DFT results

We ran r2SCAN on HSE06 geometries on B on Si's site next to a vacancy of N in Si2N2O in Cmc21 (charge -1, spin 1/2, about C1 symmetry, nucleus: Si with 1 O at 1.68 Å, 2 N at 1.81 to 1.83 Å and 1 Si at 2.48 Å, 2.92 Å from the atom with the most spin) (remark: this charge is never the stable one) and found that its net spin on the atom (in its Voronoi cell) is 0.233 electrons.

We ran ωB97M-V//r2SCAN+rVV10 on the reaction Mo(NMe2)4 → MoC8H24N4* (in which the surface's N-Si bond parts; Mo(NMe2)4 = tetrakis(dimethylamido)molybdenum) on amorphous Si3N4 with 4.3×10¹⁴ cm⁻² NH2 and 4.3×10¹⁴ cm⁻² NH (1.16 nm² cell) (remark: not checked against measurements; a structure isn't fully relaxed; its edge-sharing tetrahedra may be unusually reactive; one patch of a glass that a learned potential made; other bonds change too; the slab has a lower form) and found that its reaction energy (from the separated reactants to the adsorbed products) is -1.42 eV.

When ring-C5 adsorbed on Rh(111) (ring-C5: a ring of bare carbon atoms) is calculated with optB88-vdW//rev-vdW-DF2 (remark: the same calculation in rev-vdW-DF2 missed its lab check), the formation energy (against CH4(g) and H2(g)) is 10.38 eV.

We ran HSE on S-for-W substitution in a freestanding 2H-phase WS2 monolayer and found that its most stable charge with Fermi level in mid gap is 0.00 e, its highest stable charge is 1 e and its lowest stable charge is -1 e.

When the reaction C4H10O3P* + H* → BuPO3H2 at a full inhibitor layer of butylphosphonic acid (bound by BuPO3H2 + OH* → PC4H10O3* + H2O; 5.4 per nm²) on amorphous Al2O3 with 7.2×10¹⁴ OH/cm² (1.11 nm² cell) is calculated with ωB97M-V//r2SCAN+rVV10 (remark: r2SCAN+rVV10 missed its lab check on layers' densities and losses; a higher saddle may lie on the way; one patch of a glass that a learned potential made; the slab has a lower form), the activation barrier is 1.18 eV.

When the reaction O-H* + Ru(tmm)(CO)3 → O-Ru(CO)3(tmm·H)* (Ru(tmm)(CO)3 = tricarbonyl(trimethylenemethane)ruthenium) at a full inhibitor layer of bis(dimethylamino)dimethylsilane (bound by SiMe2(NMe2)2 + H* → SiC4H12N* + C2H7N; 2.3 per nm²), less one molecule per cell, on monoclinic ZrO2(-111), hydroxylated (4.5 bridging OH per nm²) (1.33 nm² cell) is calculated with r2SCAN+rVV10, the reacting H-C distance at the transition state is 1.37 Å, the reacting Ru-O distance at the transition state is 2.15 Å, the reacting O-H distance at the transition state is 1.25 Å and the reacting Ru-C distance at the transition state is 3.24 Å.

When the first intermediate in the aqueous cleavage of the Si-N bond of Si(NHSiH3)2(OH)-NHSiH3 (a cluster model of silicon nitride) by H3PO4 with H3O⁺ (3 further explicit waters, etchant at 1 mol/L, its parts already together, associative path; at this point: adduct) is calculated with B3LYP-D4/C-PCM, the Si-N distance (bond to the leaving group) is 1.718 Å.

We ran r2SCAN ΔSCF on HSE06 geometries on an O atom (bonded to 3 Al at 1.73 to 1.89 Å; 1.8 Å from the defect's centre; 3.1 Å into the amorphous Al2O3 from the interface) at an O vacancy (charge +2; 1.9 Å into the amorphous Al2O3 from the interface) in a stack of amorphous HfO2 on amorphous Al2O3 (remark: atoms' shifts narrowly missed their lab check; one small model of the interface; includes a wider rearrangement of the stack; the band offset between the layers probably has the wrong sign) and found that its core-level O 1s binding-energy shift (relative to the mean line inside the amorphous HfO2 without the defect) is 1.48 eV.